amorphous hafnium aluminum oxynitride (Al/(Hf+Al) = 0.1, N/(N+O) = 0.33) by r²SCAN+rVV10 (remark: a learned potential made the glass) => mass per unit volume 9.445 g/cm3, elastic modulus 172 GPa, mean coordination of the cations 5.89, average bond length 2.108 Å, energy of formation -2.99 eV atom⁻¹
amorphous In0.54Zn0.25Sn0.21O1.48 by r²SCAN+rVV10 (remark: a learned potential made the glass) => mass per unit volume 6.702 g/cm3, elastic modulus 116 GPa, mean coordination of the cations 5.43, average bond length 2.113 Å, energy of formation -1.74 eV atom⁻¹
amorphous Ge18As12Te46.9Se23.1 by a learned potential => density (d) 4.919 g/cm3, atomic number density ρ_0 29.58 atoms/nm³, mean coordination number ⟨r⟩ 2.552
amorphous hafnium lanthanum aluminum oxynitride (La/(Hf+La+Al) = 0.17, Al/(Hf+La+Al) = 0.12, N/(N+O) = 0.4) by r²SCAN+rVV10 (remark: a learned potential made the glass) => mass per unit volume 8.558 g/cm3, elastic modulus 138 GPa, mean coordination of the cations 5.77, average bond length 2.180 Å, energy of formation -2.84 eV atom⁻¹
amorphous Ge0.1Sb0.11Se0.79 by r²SCAN+rVV10 (remark: a learned potential made the glass) => mass per unit volume 4.469 g/cm3, elastic modulus 13.9 GPa, mean coordination 2.34, average bond length 2.449 Å, energy of formation -0.0694 eV atom⁻¹
amorphous Zr0.55Ni0.35N0.1 by r2SCAN meta-GGA (remark: a learned potential made the glass) => mass per unit volume 7.181 g/cm3, mean coordination 11.6, average bond length 2.873 Å, energy of formation -0.546 eV atom⁻¹
amorphous Sn0.06Sb0.6Te0.29Se0.05 by r²SCAN+rVV10 (remark: a learned potential made the glass) => mass per unit volume 6.070 g/cm3, elastic modulus 28.1 GPa, mean coordination 2.90, average bond length 2.904 Å, energy of formation 0.0310 eV atom⁻¹
amorphous Ta58Sc27Hf15 oxide by r²SCAN+rVV10 (remark: a learned potential made the glass) => mass per unit volume 7.232 g/cm3, elastic modulus 110 GPa, mean coordination of the cations 6.02, average bond length 2.035 Å, energy of formation -3.31 eV atom⁻¹